First-principles data

We ran optB88-vdW on Ag₃PSe₄ [Pmn2₁] and found that its calculated maximum gap around the Fermi energy is 0.389 eV and its calculated highest occupied to lowest unoccupied eigenvalue gap is 0.389 eV.
When substitutional Si on the Se site (site 3 of 4) in 6R-TaSe₂ (site fraction 1/16) is calculated with rev-vdW-DF2 (remark: doubtful: it includes the strain energy of another functional's geometry), the substitutional energy is 2.63 eV.
When Cu₂RuPtZn [C2] is calculated with PET-OMAD-S (machine-learned potential), the incompressibility is 191 GPa.
When substitutional Lu on the Sc site (site 1 of 2) in Sc₄In₃N₇ [R3] (dopant: Lu, 25%) is calculated with DD-RSH-CAM+SOC, the calculated maximum gap around the Fermi energy is 3.150 eV and the calculated highest occupied to lowest unoccupied eigenvalue gap is 3.150 eV.
When the (100) surface plane of Fe₁₀Si [C2/m] (14.9 Å thin film) is calculated with HSE12, the calculated electronic band gap is 0.00 eV.
We ran MS2 on Rh3InPbS2 [R-3m] and found that its electronic DOS in a window of about ±0.4 eV centered on the Fermi energy is 0.268 states/eV per atom.
When Na₂TcI₆ [R3̄] is calculated with DFT-r2SCAN (remark: doubtful: it includes the strain energy of another functional's geometry), the ΔHf is -0.80 eV atom⁻¹.
When the (010) surface plane of Ti₂Ta₄Nb [P1̄] (18.3 Å thin film) is calculated with DFT-PBEsol, the electronic DOS in a window of about ±0.2 eV centered on the Fermi energy is 1.483 states/eV per atom.
When TiV₂MoSi₂ [Pm] is calculated with DFT-PBEsol, the atomic volume is 13.7 Å³/atom.
We ran r2SCAN+rVV10 on the (001) surface plane of Zr₂NiGe₂ [C2/m] (8.5 Å thin film) and found that its surface energy γ is 2.03 J/m².
When a neutral Pd vacancy (site 2 of 2) in TiPd6Ni [P4/mmm] (32-atom cell, from the pure elements) is calculated with DFT-r2SCAN (remark: doubtful), the defect formation enthalpy ΔHf is 0.91 eV.
When the (11-20) surface of TiVC [R3m] (4.5 Å film) is calculated with DFT-PBEsol, the electronic DOS in a window of about ±0.2 eV centered on the Fermi energy is 0.949 states/eV per atom.
When the (010) surface plane of Ga₃Al₂PAs₄ [Cm] (6.0 Å thin film) is calculated with HISS+SOC, the EA is 4.78 eV.
We ran DFT-HSE06 on B₁₀N₈AsP [C222] and found that its atomic volume is 7.0 Å³/atom.
We ran DFT (LDA) on substitutional Au on the Zn site (site 4 of 4) in Cd₄Zn₄Se₇Te [Pm] (site fraction 1/8) (remark: doubtful) and found that its total spin magnetic moment of the cell is 0.472 μ_B and its largest atomic spin magnetic moment is 0.117 μ_B.
When Ru₂BiPb₃ [C2/m] is calculated with PET-MAD-S 1.6 (machine-learned potential) (remark: doubtful), the atomic volume is 26.4 Å³/atom.
We ran DFT-r2SCAN on the (010) surface of Cd5STe4 [Cm] (4.5 Å film) and found that its surface energy γ is 0.24 J/m².
When Mg₆RhAg [I4/mmm] is calculated with sX-LDA, the calculated electronic band gap is 0.00 eV.
We ran DFT-PBEsol on GaSn₂Bi [I4̄2d] and found that its atomic volume is 33.4 Å³/atom.
When a (100) film of Ni2Si (about 8 Å thick, with Pd for the outermost Ni) is calculated with DFT (LDA), the vacuum work function is 5.08 eV.
When substitutional Sc on the Zr site in ZrPt₅Sb [P4/mmm] (site fraction 1/4) is calculated with DFT-r2SCAN, the lattice constant a is 4.022 Å, the c lattice constant is 7.623 Å, the mean distance between the dopant and its 12 nearest neighbours is 2.831 Å and the relative change in mean atomic volume is -0.559 %.
When substitutional Cd on the S site (site 3 of 3) in HfS₃ [P2₁/m] (site fraction 1/24) is calculated with DFT (LDA) (remark: doubtful), the total spin magnetic moment of the cell is 0.001 μ_B.
We ran DFT-r2SCAN on substitutional Pb on the In site (11-fold site) in Sc₃Ni₂In₄ [P6̄] (site fraction 1/12) and found that its electronic DOS in a window of about ±0.4 eV centered on the Fermi energy is 0.363 states/eV per atom.
We ran WC on Ga substituting for Pt in CoPt3 [Pm-3m] (16.7% Ga) and found that its electronic DOS in a window of about ±0.4 eV centered on the Fermi energy is 1.193 states/eV per atom, its spin polarization near EF is -48.91 %, its total spin magnetic moment of the cell is 4.329 μ_B and its largest atomic spin magnetic moment is 1.670 μ_B.
When the (101̄0) surface plane of YAuSi [P6̄2m] (6.0 Å thin film) is calculated with r2SCAN+rVV10+SOC, the vacuum work function is 3.24 eV.
When Sr₂CoMoO₆ [I4/m] is calculated with PBEsol+DMFT, the long-time d-shell moment in the paramagnet (maximum over sites) is 2.806 μ_B and the largest instantaneous d-shell magnetic moment is 2.851 μ_B.
When Pb₂CdSeTe₂ [Imm2] is calculated with r2SCAN+SOC (remark: doubtful: it includes the strain energy of another functional's geometry), the ΔHf is -0.44 eV atom⁻¹.
We ran r2SCAN+D3(BJ) on Al₅GaS₆ [Cm] and found that its Al–neighbour distance averaged over the 4 closest atoms is 2.364 Å.
When the (100) surface plane of MnAu₂Sn₆ [Immm] (9.0 Å thin film) is calculated with DFT-PBEsol, the magnetization M is 0.28 μ_B/atom.
We ran DFT-HSE06 on the (110) surface of TiPdCuIn [F-43m] (11.1 Å film) and found that its vacuum work function is 4.29 eV.
We ran BEEF-vdW on Heusler Co2MnGa [Fm-3m] and found that its electronic DOS in a window of about ±0.4 eV centered on the Fermi energy is 0.740 states/eV per atom, its spin polarization near EF is 47.78 % and its largest atomic spin magnetic moment is 2.740 μ_B. Experimentally, Co2MnGa (Fm-3m) has an ordered moment of 3 μB (L21, for Mn).
When the (010) surface of W7Ag [Cmmm] (6.6 Å film) is calculated with MACE-MPA-0 (machine-learned potential), the surface energy γ is 2.70 J/m².